Calculated properties

HfZrO4 (I4_1/amd, No. 141), neutral missing zirconium atom, 24-atom supercell, elemental reference states by WC (remark: doubtful: it includes the strain energy of another functional's geometry) → defect formation energy 16.4 eV
SnGe13 (Imm2, No. 44), neutral missing germanium atom (site 3 of 7), in the tin-rich limit, using a cell of 28 atoms by vdW-DF3-opt2 (remark: doubtful: it includes the strain energy of another functional's geometry) → defect formation energy 1.4 eV
YMnGe (Pnma, No. 62), neutral missing yttrium atom, 24-atom supercell, elemental reference states by GGA-PBEsol → defect formation energy 3.5 eV
Mg3Au2In (Pmc2_1, No. 26), neutral missing gold atom (next to 1 In and 8 Mg), 24-atom supercell, elemental reference states by HSE (remark: doubtful: it includes the strain energy of another functional's geometry) → defect formation energy 1.7 eV
U2IrC2 (I4/mmm, No. 139), neutral interstitial hydrogen, 25-atom supercell, elemental reference states by optB86b-vdW (remark: doubtful: it includes the strain energy of another functional's geometry) → defect formation energy -0.1 eV
YGa3Al2 (P-3m1, No. 164), neutral missing gallium atom (14-fold site), 36-atom supercell, elemental reference states by HSE (remark: doubtful: it includes the strain energy of another functional's geometry) → defect formation energy 1.0 eV
TaFe2Pb3O9 (P-3m1, No. 164), neutral missing oxygen atom (next to 2 Fe), 30-atom supercell, elemental reference states by HSE (remark: doubtful: it includes the strain energy of another functional's geometry) → defect formation energy -0.5 eV
Ti3NbAl2C2 (P3m1), neutral Nb-on-Ti antisite (site 3 of 3), 32-atom cell, from the pure elements by PET-OMat-S (machine-learned potential) → defect formation energy 0.4 eV
Y2Cu2Ga (C2/m, No. 12), neutral gallium-on-yttrium antisite defect, 35-atom supercell, elemental reference states by PET-OMat-S (machine-learned potential) → defect formation energy 0.7 eV
WMo8Pt3 (P2/m), neutral Mo vacancy (site 1 of 5), 24-atom cell, from the pure elements by HSE (remark: doubtful: it includes the strain energy of another functional's geometry) → defect formation energy 2.9 eV
Pb2CdSe2Te (P-3m1, No. 164), neutral tellurium-on-lead antisite defect, 24-atom supercell, elemental reference states by MACE-MPA-0 (machine-learned potential) → defect formation energy 1.5 eV
MgCd2Te3 (P21), neutral Te vacancy (site 3 of 3), 24-atom cell, from the pure elements by LDA (remark: doubtful: it includes the strain energy of another functional's geometry) → defect formation energy 3.0 eV
Y3Pd2Si3 (P2_1/m, No. 11), neutral missing palladium atom, 32-atom supercell, elemental reference states by GGA-PBEsol → defect formation energy 2.7 eV
ScFe4Si2 (P4_2/mnm, No. 136), neutral missing iron atom, 28-atom supercell, elemental reference states by r²SCAN (remark: doubtful: it relaxed to a cell whose proportions differ from the given one's by over 8%) → defect formation energy 1.5 eV
GaAl3N2As2 (P3m1, No. 156), neutral missing nitrogen atom (next to 4 Al), 32-atom supercell, elemental reference states by PET-OMat-S (machine-learned potential) → defect formation energy 2.9 eV
CaMnIn5 (P4/mmm, No. 123), neutral missing indium atom (11-fold site), 28-atom supercell, elemental reference states by r²SCAN → defect formation energy 1.1 eV
HfPdSi (Pnma, No. 62), neutral missing hafnium atom, 24-atom supercell, elemental reference states by AM05 (remark: doubtful: it includes the strain energy of another functional's geometry) → defect formation energy 4.5 eV
Au9Ag2Sn (P4/mmm, No. 123), neutral tin-on-gold antisite defect (site 3 of 4), 24-atom supercell, elemental reference states by MACE-MPA-0 (machine-learned potential) → defect formation energy -0.1 eV
ZrTa3C4 (I4/mmm, No. 139), neutral zirconium-on-tantalum antisite defect (site 2 of 2), 40-atom supercell, elemental reference states by r²SCAN → defect formation energy -0.9 eV
Ba2IrO4 (P4/mmm, No. 123), neutral missing barium atom, 28-atom supercell, elemental reference states by r2SCAN+D3(BJ)-ATM (remark: not the ground state; doubtful: it includes the strain energy of another functional's geometry) → defect formation energy 6.8 eV
Ir4Co (C2/m, No. 12), neutral interstitial carbon, in the cobalt-rich limit, using a cell of 30 atoms by r2SCAN+rVV10 (remark: doubtful: it includes the strain energy of another functional's geometry) → defect formation energy 1.7 eV
Pd15AuIn4 (P4/mmm, No. 123), neutral missing indium atom (site 1 of 2), 40-atom supercell, elemental reference states by r²SCAN → defect formation energy 3.4 eV
PdSeO3, neutral Se vacancy in a sheet, 40-atom cell, from the pure elements by r2SCAN+rVV10 → defect formation energy 3.3 eV
HfFeIn5 (Pmmm, No. 47), neutral hafnium-on-iron antisite defect, 28-atom supercell, elemental reference states by PET-OMat-S (machine-learned potential) → defect formation energy 0.7 eV